First-principles data

1. theta-Al2O3, Mg atom occupying an Al lattice site complexed with a Mg atom occupying an Al lattice site, charge +1, spin 3/2, on the Al site with 4 O at a mean 1.77 Å and the Al site with 6 O at a mean 1.93 Å, about C1 symmetry, nucleus: O with 3 Al at 1.78 to 1.96 Å, 4.84 Å from the atom with the most spin: HSE06 ¹⁷O A_iso -14.9 MHz, anisotropic part b of the ¹⁷O hyperfine interaction (A∥ = a_iso + 2b) -13.6 MHz, ¹⁷O NQCC -1.26 MHz, electric field gradient asymmetry parameter 0.65, atomic spin population (Voronoi partitioning) 0.237 electrons, net s-electron spin within the atom's projector augmented-wave sphere 0.007 electrons
2. monoclinic ZrO2 (space group P21/c), Os on Zr's site, charge -3, spin 1/2, about C1 symmetry, nucleus: O with 1 Os at 2.01 Å and 3 Zr at 2.09 to 2.24 Å, 2.01 Å from the atom with the most spin: r²SCAN on HSE06 geometries (remark: this charge is never the stable one; in a test radical the isotropic part was over 25% off the all-electron value) ¹⁷O A_iso -6.86 MHz, anisotropic part b of the ¹⁷O hyperfine interaction (A∥ = a_iso + 2b) -7.60 MHz